Q: What does RPBE//rev-vdW-DF2 give for the reaction MoO2(acac)2* + O* → MoO2(CH3C(O)CHC(CH2)O)(acac)* + OH* on Mo(111) (acac: acetylacetonate)?
A: The activation barrier with respect to the separately adsorbed reactants is 0.79 eV.

Q: What does r2SCAN+rVV10//rev-vdW-DF2 give for the reaction Ir(MeCp)(chd)* + O* → Ir(MeCp)* + cyclo[CH(O)CHCH2CH2CHCH]* on Ir(100) (chd: 1,3-cyclohexadiene) (remark: the same calculation in rev-vdW-DF2 missed its lab check; an adsorbate's ring lies on the surface, and has nearly left its metal; the path may rise further; the barrier may be far too high, as the path may not begin at the reactant's lowest pose; only an estimate, as no saddle converged)?
A: The activation barrier with respect to the separately adsorbed reactants is 1.48 eV.